Computed values

With r2SCAN meta-GGA, we obtain for Ba1 Cu1 Si3 [I4mm, tetragonal] a computed VBM–CBM gap of 0.00 eV.